LaYCo2Ge2C [Cm] by HSE -> theoretical bandgap energy 0.00 eV
Rb3GaSe3 [C2/m] by HSE -> theoretical bandgap energy 3.07 eV
BaPbF6 (barium hexafluoroplumbate(IV)) [R-3m] by HSE -> theoretical bandgap energy 5.32 eV
K3Y3NpSe8 [R-3m] by HSE -> theoretical bandgap energy 2.37 eV
C2H10N2Nd2O16S4 [P-1] by HSE (remark: 4f levels left out) -> theoretical bandgap energy 7.66 eV
HgCd2O3 [Imm2] by HSE -> theoretical bandgap energy 0.31 eV
GeTa2O6 [Cc] by GW (G0W0 from r²SCAN) -> theoretical bandgap energy 4.03 eV
Ag2Ti4O9 [C2/m] by GW (G0W0 from r²SCAN) -> theoretical bandgap energy 3.47 eV
TlPuCl6 [R-3] by r²SCAN+U -> theoretical bandgap energy 0.96 eV
LaY5P6 [C2/m] by HSE -> theoretical bandgap energy 0.00 eV
Na3Cr2MoO6 [C2/m] by r²SCAN+U -> theoretical bandgap energy 2.81 eV
Mg14CoVO16 [Pmmm] by r²SCAN+U -> theoretical bandgap energy 1.30 eV
LiAgUBr6 [Pnn2] by HSE -> theoretical bandgap energy 2.65 eV
RbH3As4O12 [P1] by HSE -> theoretical bandgap energy 5.16 eV
Cu2FeSbO6 [P1] by HSE -> theoretical bandgap energy 3.02 eV
BaSr2Cu [Pnna] by r²SCAN -> theoretical bandgap energy 0.00 eV
CuFeCr2O7 [P1] by HSE -> theoretical bandgap energy 1.78 eV
TlSr2AcS4 [P2/m] by HSE -> theoretical bandgap energy 1.54 eV
Ca2Zn3GaGe4 [P-4m2] by r²SCAN -> theoretical bandgap energy 0.00 eV
SrCaVF6 [P-31c] by HSE -> theoretical bandgap energy 3.41 eV
Cs5Cr2S6 [P1] by r²SCAN+rVV10 -> theoretical bandgap energy 0.25 eV
La2Ni9Al16 [Immm] by r²SCAN -> theoretical bandgap energy 0.00 eV
CaFeF5 [P21/c] by HSE -> theoretical bandgap energy 5.10 eV
Na2BaTa2O7 [I4/mmm] by HSE -> theoretical bandgap energy 3.56 eV
SrSiO3 [R-3c] by r²SCAN -> theoretical bandgap energy 5.11 eV
In8Te12S3 [C2/c] by HSE -> theoretical bandgap energy 1.64 eV
C20H30N2O6P2 [P-1] by HSE -> theoretical bandgap energy 4.41 eV
LiMoO2(AsO4) [P21] by HSE -> theoretical bandgap energy 4.05 eV
Ba5As2OS [Cmc21] by r²SCAN+rVV10 -> theoretical bandgap energy 0.80 eV
BaRh4Bi12 [Im-3] by r²SCAN+rVV10 -> theoretical bandgap energy 0.00 eV
RbIn2PuI6 [R3] by HSE -> theoretical bandgap energy 1.87 eV
MnSn2SbTe5 [Cmc21] by r²SCAN+rVV10 -> theoretical bandgap energy 0.09 eV